First-principles data

HfMoO4 (space group Cmmm), V(Hf) (q = 0) center, 24-atom supercell by PBEsol -> density of states within about 0.4 eV of the Fermi level 0.242 states/eV per atom, spin polarisation near the Fermi level 49.77 %, net spin moment of the cell 3.998 μB, largest spin moment on one atom 0.637 μB
Ta4WMo5 (space group P4/mmm) by SG4 -> density of states within about 0.4 eV of the Fermi level 0.618 states/eV per atom
WMoRu5Co (space group Amm2) by BEEF-vdW -> density of states within about 0.4 eV of the Fermi level 0.934 states/eV per atom
Ta2Se (space group P4/nmm), P(Se) center, 1 out of 8 by SCAN+rVV10 -> density of states within about 0.4 eV of the Fermi level 0.493 states/eV per atom
Sc3Mn2IrGe3 (space group Amm2) by TPSS -> density of states within about 0.4 eV of the Fermi level 0.640 states/eV per atom, spin polarisation near the Fermi level -21.32 %, largest spin moment on one atom 3.081 μB
silver trifluoride (space group Im-3) by PBEsol -> density of states within about 0.4 eV of the Fermi level 0.281 states/eV per atom
MgY4AuZn2 (space group R-3m), Ag(Mg) center, 1 out of 4 by PBEsol -> density of states within about 0.4 eV of the Fermi level 0.842 states/eV per atom
PtCu6Zn (space group P4/mmm), V(Zn) (q = 0) center, 32-atom supercell by PBEsol -> density of states within about 0.4 eV of the Fermi level 0.313 states/eV per atom
Zr2VSe6, 2D form by r2SCAN -> density of states within about 0.4 eV of the Fermi level 0.325 states/eV per atom, spin polarisation near the Fermi level 78.08 %, largest spin moment on one atom 1.319 μB
Y3Zn9Al2 (space group C2/m), Pb substituting for Al, 1 in 4 by PBEsol -> density of states within about 0.4 eV of the Fermi level 0.444 states/eV per atom
YAu3Ga2 (space group P-1) by r2SCAN -> density of states within about 0.4 eV of the Fermi level 0.324 states/eV per atom
MoAl5 (space group P6322), Zr(Mo) center, 1 out of 8 by AM05 -> density of states within about 0.4 eV of the Fermi level 0.253 states/eV per atom
Ba2Pd4AuSn3 (space group P-4m2) by r2SCAN -> density of states within about 0.4 eV of the Fermi level 0.508 states/eV per atom
HfTi4MoN6 (space group C2/m) by PBEsol -> density of states within about 0.4 eV of the Fermi level 0.399 states/eV per atom
Ba2NiGe (space group R3m), V(Ge) (q = 0) center, 28-atom supercell by PBEsol -> density of states within about 0.4 eV of the Fermi level 0.888 states/eV per atom
Rh2Cu2Zn3 (space group R-3m) by LDA -> density of states within about 0.4 eV of the Fermi level 0.498 states/eV per atom